Simulation summary

Li₂MnCo₃O₈ [No. 160]; GGA-PBEsol; electronic density of states near the Fermi level (within about 0.4 eV) 0.424 states/eV per atom; near-EF spin polarization 73.17 %; maximum local spin moment 3.000 μ_B
CoIn₃ [No. 136], (001) in-plane biaxial strain of -0.75%; AM05; electronic density of states near the Fermi level (within about 0.4 eV) 0.441 states/eV per atom
Ti7NbC4 [R3m], -1.2% biaxial strain in the (10-10) plane; WC; electronic density of states near the Fermi level (within about 0.4 eV) 0.566 states/eV per atom
W₂MoN₃ [No. 156], (0001) in-plane biaxial strain of +1%; AM05; electronic density of states near the Fermi level (within about 0.4 eV) 0.674 states/eV per atom; mean biaxial stress (tension positive) 4.060 GPa
MgCuO₂ [No. 38]; GGA-PBE (remark: doubtful); electronic density of states near the Fermi level (within about 0.4 eV) 0.277 states/eV per atom
CaInCo₂Al₈ [No. 65]; r²SCAN; electronic density of states near the Fermi level (within about 0.4 eV) 0.222 states/eV per atom
KAsO₃ [No. 227]; PBE+D3(BJ) (remark: doubtful); electronic density of states near the Fermi level (within about 0.4 eV) 0.049 states/eV per atom
RuCo₂NiSi₈ [No. 160], at 2.5 GPa; GGA-PBEsol; electronic density of states near the Fermi level (within about 0.4 eV) 0.310 states/eV per atom
W₂CrO₉ [No. 65]; GGA-PBE; electronic density of states near the Fermi level (within about 0.4 eV) 0.230 states/eV per atom
WNb₃O₈ [No. 47]; LAK; electronic density of states near the Fermi level (within about 0.4 eV) 0.435 states/eV per atom
CoZnO2 [P3m1], P3m1 order with 50% unlike pairs; GGA-PBE (remark: doubtful); electronic density of states near the Fermi level (within about 0.4 eV) 0.378 states/eV per atom; near-EF spin polarization -82.05 %
AuCu₅Sn₆ [No. 12], (010) in-plane biaxial strain of -1.5%; GGA-PBE; electronic density of states near the Fermi level (within about 0.4 eV) 0.383 states/eV per atom; E_strain 3.854 meV atom⁻¹; mean biaxial stress (tension positive) -1.924 GPa
TiRuNi₂Si₈ [No. 10], at 4 GPa; rSCAN; electronic density of states near the Fermi level (within about 0.4 eV) 0.252 states/eV per atom
Ru₄IrCu₃Al₆ [No. 38], (001) in-plane biaxial strain of +1.5%; rev-vdW-DF2; electronic density of states near the Fermi level (within about 0.4 eV) 0.514 states/eV per atom
WRe₃STe₇ [No. 6]; r2SCAN+rVV10; electronic density of states near the Fermi level (within about 0.4 eV) 0.396 states/eV per atom
Sc₁₂MnCoTe₄ [No. 189]; GGA-PBEsol; electronic density of states near the Fermi level (within about 0.4 eV) 1.016 states/eV per atom
Pt₈GeSi₇ [No. 6]; GGA-PBE; electronic density of states near the Fermi level (within about 0.4 eV) 0.253 states/eV per atom
Ge2InSbTe5 [P-3m1], +2.4% biaxial strain in the (0001) plane, other dimensions held; rev-vdW-DF2; electronic density of states near the Fermi level (within about 0.4 eV) 0.247 states/eV per atom; E_strain 9.688 meV atom⁻¹; mean biaxial stress (tension positive) 2.115 GPa
NbZrSi₂O₈ [No. 119], under uniaxial strain of +3.6% in the [001] direction, other dimensions fixed; GGA-PBE; electronic density of states near the Fermi level (within about 0.4 eV) 0.279 states/eV per atom
Mg₁₀TlGa [No. 5], (001) in-plane biaxial strain of -3%; GGA-PBE; electronic density of states near the Fermi level (within about 0.4 eV) 0.391 states/eV per atom; mean biaxial stress (tension positive) -1.580 GPa
LiNbO₂ [No. 156]; r²SCAN; electronic density of states near the Fermi level (within about 0.4 eV) 0.262 states/eV per atom
Rh₃PtNi₂Al₆ [No. 99], -2.25% equibiaxial strain in (001), other strain components zero; r2SCAN+rVV10; electronic density of states near the Fermi level (within about 0.4 eV) 0.338 states/eV per atom; E_strain 18.22 meV atom⁻¹; mean biaxial stress (tension positive) -10.68 GPa
W₄Mo₃N₇ [No. 187], (112̄0) in-plane biaxial strain of -1.2%; GGA-PBEsol; electronic density of states near the Fermi level (within about 0.4 eV) 0.524 states/eV per atom; E_strain 7.550 meV atom⁻¹; mean biaxial stress (tension positive) -10.07 GPa
Ti₃MoSi₈ [No. 10]; optB88-vdW; electronic density of states near the Fermi level (within about 0.4 eV) 0.578 states/eV per atom
VCoSi [Pnma], -3% biaxial strain in the (100) plane, other dimensions held; GGA-PBE; electronic density of states near the Fermi level (within about 0.4 eV) 0.677 states/eV per atom; E_strain 37.90 meV atom⁻¹; mean biaxial stress (tension positive) -17.73 GPa
ZrMoN₂ [No. 51]; GGA-PBEsol; electronic density of states near the Fermi level (within about 0.4 eV) 0.336 states/eV per atom; energy relative to the P3̄m1 ordering with 25% unlike pairs -59.65 meV atom⁻¹
HfZrN₂ [No. 123]; GGA-PBEsol; electronic density of states near the Fermi level (within about 0.4 eV) 0.310 states/eV per atom
In2Al4N3Sb3 [P3m1]; r²SCAN; electronic density of states near the Fermi level (within about 0.4 eV) 0.259 states/eV per atom
Mo3ReS8 [Pmm2], -0.5% uniaxial strain along [001]; PBE+D3(BJ); electronic density of states near the Fermi level (within about 0.4 eV) 0.243 states/eV per atom; E_strain 0.246 meV atom⁻¹; uniaxial stress (tension positive) -0.867 GPa
In₅Bi₃ [No. 140]; LDA; electronic density of states near the Fermi level (within about 0.4 eV) 0.485 states/eV per atom
HfCO₄ [No. 47], at 5 GPa; r²SCAN (remark: doubtful); electronic density of states near the Fermi level (within about 0.4 eV) 0.202 states/eV per atom
W₂CoPtP₂ [No. 31], (001) in-plane biaxial strain of -1.5%; revPBE; electronic density of states near the Fermi level (within about 0.4 eV) 0.627 states/eV per atom